{"formula": "wurtzite-derived magnesium germanium nitride", "xc": "DFT (PBEsol)", "E_f [eV/atom]": -0.7}
{"formula": "HgBeZnTe3", "sg": "P3m1", "xc": "HSE06 hybrid DFT", "E_f [eV/atom]": -0.4}
{"formula": "Cs2CdZn2O4", "sg": "C2/m", "xc": "DFT (PBEsol)", "E_f [eV/atom]": -1.3}
{"formula": "HfPd5", "sg": "Cmmm", "xc": "AM05", "E_f [eV/atom]": -0.6}
{"formula": "TiTaNb2", "sg": "F-43m", "xc": "rVV10", "E_f [eV/atom]": 0.0}
{"formula": "Sr2Mg2HfScAu4", "sg": "C222", "xc": "DFT (PBEsol)", "E_f [eV/atom]": -0.5}
{"formula": "LiCuInAlSe4", "sg": "I-4", "xc": "PET-OMat-S (machine-learned potential)", "E_f [eV/atom]": -0.8}
{"formula": "Ti2VMoC4", "sg": "R3m", "xc": "DFT (PBEsol)", "E_f [eV/atom]": -0.6}
{"formula": "BeHg3S4", "sg": "I-42m", "xc": "WC", "E_f [eV/atom]": -0.4}
{"formula": "Cd4Zn2Se2Te3S", "sg": "P1", "xc": "HSE06 hybrid DFT", "E_f [eV/atom]": -0.7}
{"formula": "Hf4PtZn", "sg": "Cmmm", "xc": "r2SCAN meta-GGA", "E_f [eV/atom]": -0.5}
{"formula": "Sr5CaAs4P2", "sg": "Amm2", "xc": "TM", "E_f [eV/atom]": -1.1}
{"formula": "HfNb2TaC4", "sg": "P2/m", "xc": "HSE06 hybrid DFT", "E_f [eV/atom]": -0.8}
{"formula": "Cs3AgO", "sg": "P63/mmc", "xc": "r2SCAN meta-GGA", "E_f [eV/atom]": -0.7}
{"formula": "PdAg3", "sg": "Pm-3m", "xc": "PET-OMat-S (machine-learned potential)", "E_f [eV/atom]": -0.1}
{"formula": "ScLaZnIn", "sg": "F-43m", "xc": "HSE06 hybrid DFT", "E_f [eV/atom]": -0.4}
{"formula": "ordered CaS0.8Se0.2", "sg": "I4/mmm", "xc": "DFT (PBEsol)", "E_f [eV/atom]": -2.2}
{"formula": "Rb2PdAsP", "sg": "P21/m", "xc": "MACE-MPA-0 (machine-learned potential)", "E_f [eV/atom]": -0.5}
{"formula": "Sc4AsS3", "sg": "I4/mmm", "xc": "HSE06 hybrid DFT", "E_f [eV/atom]": -1.9}
{"formula": "SnZn4SSe4", "sg": "R3m", "xc": "r2SCAN+rVV10", "E_f [eV/atom]": -0.7}
{"formula": "CsKLiP", "sg": "R3m", "xc": "SCAN+rVV10", "remark": "doubtful: it relaxed to a cell whose proportions differ from the given one's by over 8%", "E_f [eV/atom]": -0.4}
{"formula": "Be4Te3O", "sg": "P-43m", "xc": "r2SCAN+D3(BJ)", "remark": "doubtful: it includes the strain energy of another functional's geometry", "E_f [eV/atom]": -0.7}
{"formula": "Zn4Si3GeN8", "sg": "P1", "xc": "PET-MAD-S 1.6 (machine-learned potential)", "E_f [eV/atom]": -0.8}
{"formula": "Nb3Pd", "sg": "Pm-3n", "xc": "optPBE-vdW", "E_f [eV/atom]": -0.1}